a-GaZnO (Ga:Zn = 1:1), Zn atom (bonded to 4 O; 3.79 Å from the defect) at interstitial H (charge +1; as a hydroxyl; nearest metals Zn at 2.2 Å, Ga at 2.3 Å, Zn at 2.4 Å, Zn at 2.6 Å and Ga at 2.6 Å) | LAK on r2SCAN geometries (remark: such values missed their lab check; a learned potential made the glass) | quadrupole coupling C_Q of ⁶⁷Zn: 13.7 MHz
ordered Hf₀.₅Zr₀.₅O₂ in P2₁, O-site Se, ordered alloy structure, 2a position with a local environment of 2 Zr, 1 Hf and 1 O at distances averaging 2.21 Å, growth conditions minimizing the defect formation energy, μ − μ(element) = -0.21 eV for Se and -3.46 eV for O | r2SCAN with HSE06 band edges (remark: an unsure finite-size correction; not checked against measurements) | formation energy with Fermi level at valence band top (charge +4): -3.10 eV
interstitial O near the orthorhombic Hf₀.₅Zr₀.₅O₂(100)/amorphous Al₂O₃ interface, 4.4 Å inside a-Al₂O₃ from interface 1, Al coordination number 3 (q = 0) and 3 (q = -2) | HISS (remark: one site in one model; a metastable level in HSE06; not converged with the cell's size; a charge may be bound only by the small cell; its depth differs with its charge; the same calculation in HSE06 missed its lab check) | transition level above valence band of orthorhombic Hf0.5Zr0.5O2 (-1/-2): 2.59 eV
the gas-phase ligand exchange Al(C2H5)2Cl + Zn(C2H5)2 → Al(C2H5)3 + Zn(C2H5)Cl | transition-state theory with Eckart tunneling on r2SCAN-D4//ωB97X-D3(BJ) (remark: not checked against measurements; overstated, as the saddle lies below the reactants) | log10 of the rate constant in cm³ molecule⁻¹ s⁻¹ (100 °C, high-pressure limit): -13.9 | log10 of the rate constant in cm³ molecule⁻¹ s⁻¹ (200 °C, high-pressure limit): -14.3 | log10 of the rate constant in cm³ molecule⁻¹ s⁻¹ (300 °C, high-pressure limit): -14.5 | log10 of the rate constant in cm³ molecule⁻¹ s⁻¹ (400 °C, high-pressure limit): -14.7
gaseous Hf(EtCp)(NMe2), name: (dimethylamido)(ethylcyclopentadienyl)hafnium | G0W0@ωB97X-D3(BJ)//ωB97X-D3(BJ) (remark: not checked against measurements; spin-contaminated) | binding energy of occupied level 19 (counted from the highest, with levels of like energy grouped): 20.4 eV | binding energy of occupied level 20 (counted from the highest, with levels of like energy grouped): 22.4 eV | binding energy of occupied level 21 (counted from the highest, with levels of like energy grouped): 24.7 eV | binding energy of occupied level 22 (counted from the highest, with levels of like energy grouped): 26.7 eV | binding energy of occupied level 23 (counted from the highest, with levels of like energy grouped): 26.9 eV
adsorbate-free Mo(110), O atom (in C11H10Co2O5; bonded to C, and to Mo of the surface; one of 2 alike) of the adsorbed product of the step CCTBA → CO* + C11H10Co2O5* (CCTBA dissociates at its Co-C bond), adsorbed at a surface density of 0.89 × 10¹⁴ per cm² | r2SCAN on r2SCAN+rVV10 geometries (remark: the product may have lower forms) | Bader charge of O (ground state): -1.15 e | Bader charge of O (with the core hole, counting its charge): -0.77 e | adsorbate's gain of Bader electrons with the core hole (which overstates the charge transfer): 0.89
polar orthorhombic (Pca21) Hf₀.₅Zr₀.₅O₂ with Sr on 3.12% of the cation sites and compensating vacancies on 1.56% of the O sites, (001) film with εxx = εyy = -1% in the film plane, one Zr₁₆Hf₁₅SrO₆₃ SQS supercell, homogeneous reversal via space group Pbcm, O atoms traversing the cation planes | DFT-LDA (remark: not checked against measurements) | switching barrier: 140.9 meV per formula unit | energy of the reversed state relative to the start, with the dopants left in place: 0.5 meV per formula unit | spontaneous polarization (half the charge switched along c): 64.8 μC/cm²
hydrogenated amorphous silicon, with 10% H (modelled as H12Si108), reaction Si-Si + H2S → Si-SH + H-Si of one molecule with one Si-Si bond, at one 2.45 Å bond picked for a low product, with the attacked Si bonded to 1 H and 3 Si, and the leaving Si to 4 Si at angles of 109°, 119° and 122° to the bond, before the molecule comes | r2SCAN+rVV10 (remark: a learned potential made the glass) | Bader charge of the attacked Si: 0.44 e | Bader charge of the leaving Si: 0.04 e
ZnO in P63mc, Na on Zn's site at the threading mixed (a+c) dislocation, Burgers vector 1/3⟨11-23⟩, line along [0001], glide plane (1-100), lowest core structure found, one defect per 10.4 Å of line | HSE06 on r2SCAN geometries (remark: the same calculation in r2SCAN missed its lab check in Si; may not be converged with the cell's size) | binding energy to the dislocation (positive if they attract, charge -1): 0.75 eV
adsorbate-free Al(111), band of the Mo-Cl stretch of Cl bonded to Mo (mixed with the Al-Cl stretch of Cl bonded to Al and Mo; one mode per cell) at the reacting site after the step MoO2Cl2 → MoO2Cl* + Cl*, 1.1 nm² surface cell | r2SCAN+rVV10 (remark: such values missed their lab check in r2SCAN+rVV10; the product may have lower forms) | harmonic wavenumber: 382 cm-1
amorphous InGaZnO_x (In/Ga/Zn molar ratio 3/2/1), O atom (neighbours Ga at 1.83 Å (which has 4 O), Zn at 1.94 Å (4 O), In at 2.35 Å (6 O), In at 2.50 Å (6 O); 2.53 Å from the defect) at an O vacancy (charge +2; the missing O was bonded to 2 In and 1 Ga; nearest metals Ga at 2.3 Å, In at 2.5 Å, In at 2.6 Å, Zn at 2.9 Å and In at 3.1 Å), 1 eV smearing, energy calibration from the experimental ZnO peak position | r2SCAN with half a core hole (remark: such values missed their lab check; a learned potential made the glass) | onset of the O K-edge absorption (where the cross-section reaches 0.25 Mb): 531.94 eV | centroid of the O K-edge absorption (over 528 to 548 eV): 538.59 eV | peak energy of the O K-edge absorption (1st of 3 peaks): 534.0 eV | peak energy of the O K-edge absorption (2nd of 3 peaks): 535.3 eV | peak energy of the O K-edge absorption (3rd of 3 peaks): 546.0 eV
clean β-Ga₂O₃(010) surface, surface Ga atom (bonded to 3 O, and to Cl of the adsorbate; 0.1 Å below the adsorbate-free surface's top heavy atom; one of 4 alike) beside reacted SiCl4 (split into Cl2Si (on O) and 2 × Cl (on Ga)), adsorbed at a surface density of 0.73 × 10¹⁴ per cm² | r2SCAN+rVV10 (remark: the surface is metastable, as it has a lower form; other products may be lower) | shortest bond length Ga-O: 1.76 Å | longest bond length Ga-O: 1.88 Å | bond length Ga-Cl (to the adsorbate): 2.40 Å
α-quartz GeO2 in P3121, vacancy of O next to interstitial H, charge -1, C2 symmetry, local vibrational mode: the 3rd highest of 4, mostly of atoms other than the defect's H, in a phonon gap | RPBE at r2SCAN's lattice (remark: its lab check passed, but had no case like this; the structure may be metastable in r2SCAN) | harmonic wavenumber: 394 cm-1
near-interface O vacancy with added NH, for a-SiO₂ on a-InGaZnO₄, z = 0.3 Å into amorphous SiO₂, with z = 0 at interface 1 | hybrid DFT (HSE06) (remark: one site in one model; a nearby site is lower; a lower state of another sort isn't counted; the passivant doesn't stay bonded at the defect; includes a wider rearrangement of the stack; not checked against measurements) | binding energy (positive if bound) relative to a free NH radical (charge +2 before and after): 4.03 eV | binding energy (positive if bound) relative to a free NH radical (Fermi level at mid-gap of amorphous InGaZnO4): 4.03 eV
amorphous InGaZnO_x (In/Ga/Zn molar ratio 1/3/6), O atom (bonded to 2 Ga and 1 Zn; 3.80 Å from the defect) at interstitial H (charge -1; as a hydroxyl; nearest metals Zn at 2.3 Å, Zn at 2.3 Å, Zn at 2.6 Å, Zn at 2.7 Å and In at 2.8 Å) | LAK on r2SCAN geometries (remark: such values missed their lab check; a learned potential made the glass; metals trap two of the electrons, and in HSE06 such forms are almost never as stable as charge +1) | quadrupole coupling C_Q of ¹⁷O: 4.93 MHz
(Li, Y) co-doped layered hexagonal ZnO with 8.33% Li and 8.33% Y on the cation sites, layers held flat, zero stress, one Zn₄₀Li₄Y₄O₄₈ special quasirandom structure (SQS) | r2SCAN+rVV10 | volume per cation site: 23.19 Å³ | c/a ratio: 1.309
aqueous [Sn(NH2OH)(OH)(H2O)2]⁺, distorted seesaw, singlet, ligand bound by 1 O on N, protonated at amine N; ligand, in any protonation state: hydroxylamine | B3LYP-D4/C-PCM with no outer waters | O-H bond length of the most positive H: 0.972 Å | zero-point energy: 272.1 kJ/mol | coordination number of Sn: 4
bare 4H-SiC(112̄0), C atom (in C4H12NSi; bonded to 3 H and Si; one of 2 alike) of reacted SiMe3(NMe2) (split into C4H12NSi (on C and Si) and CH3 (on Si)), adsorbed at a surface density of 0.93 × 10¹⁴ per cm² | HSE06 ΔSCF on r2SCAN+rVV10 geometries (remark: not checked against measurements; other products may be lower) | core-level C 1s binding-energy shift (relative to C bonded to 3 H and Si in gaseous SiMe3(NMe2)): 0.38 eV
amorphous phase of Al₂O₃, one triplet O2 molecule, most stable site in a single supercell, center 1.65 Å from the nearest unperturbed host atom, shortest guest–host distance d(O–Al) = 2.55 Å, static | r2SCAN+rVV10 (remark: a learned potential made the glass; bonds of the glass change; the search can miss sites where the gas takes an electron or reacts) | harmonic wavenumber of the guest with the glass held still (highest mode): 1570 cm-1 | harmonic wavenumber of the guest with the glass held still (2nd highest mode): 220 cm-1 | harmonic wavenumber of the guest with the glass held still (3rd highest mode): 210 cm-1 | harmonic wavenumber of the guest with the glass held still (4th highest mode): 180 cm-1 | harmonic wavenumber of the guest with the glass held still (5th highest mode): 170 cm-1 | harmonic wavenumber of the guest with the glass held still (6th highest mode): 100 cm-1
N in fcc Ir (at the Σ3 (111)[11̄0] coherent twin STGB), interstitial solute, areal density 5.21 nm⁻² | PBEsol + SOC + Landauer transport (remark: the same calculation in r2SCAN missed its lab check on pure metals' clean boundaries; may not be converged) | specific resistance added to the clean boundary's: 0.412 fΩ m² | specific resistance: 0.550 fΩ m² | mean electron reflection probability: 49.9 % | Landauer conductance per area: 0.9082 ×10¹⁵ S/m²
SiCl₃* → SiCl₂* + Cl* on O-precovered, Si-terminated NiSi₂(111) (7.8 O/nm²), supercell area of 1.15 nm² | RPBE//rev-vdW-DF2 (remark: the surface itself rearranges; the layer rearranges into a lower form than its reference; the layer has a lower arrangement that the search missed; counts from the reactant's rearranged layer; the search may have missed a lower arrangement of the layer; may include a further rebuilding of the surface) | activation barrier from the adsorbed reactant: 0.24 eV
antipolar Pbca-HfO₂ with 3.12% of the host cations replaced by scandium and 3.12% by phosphorus, zero stress, one Hf₃₀ScPO₆₄ special quasirandom structure (SQS) | DFT (r2SCAN) (remark: not checked against measurements) | shortest edge of the pseudocubic cell: 5.004 Å | middle edge of the pseudocubic cell: 5.078 Å | longest edge of the pseudocubic cell: 5.241 Å
fluorinated m-HfO₂(1̄11) at a coverage of 18.3 F atoms nm⁻², C atom (bonded to 2 F and C; one of 2 alike) of intact adsorbed hexafluorobutadiene, adsorbed at a surface density of 0.76 × 10¹⁴ per cm² | HSE06 ΔSCF on r2SCAN+rVV10 geometries (remark: not checked against measurements; the surface is metastable, as it has a lower form) | core-level C 1s binding-energy shift (relative to C bonded to 2 F and C in gaseous C4F6): -0.46 eV
wurtzite gallium nitride in P6₃mc, defect pair of Ga-site Li and Ga-site Fe, charge -1, spin 3, about Cs symmetry, nucleus: Ga with 4 N at 1.94 to 1.95 Å, 3.21 Å from the atom with the most spin, mean of 2 alike | hybrid DFT (HSE06) (remark: a state with opposed spins is lower; not HSE06's ground state) | quadrupole coupling eQVzz/h of ⁶⁹Ga: -2.10 MHz | field-gradient asymmetry η: 0.32 | net spin on the atom (in its Voronoi cell): 0.008 electrons | net s spin on the atom (in its PAW sphere): 0.002 electrons | net p spin on the atom (in its PAW sphere): 0.004 electrons | net d spin on the atom (in its PAW sphere): 0.004 electrons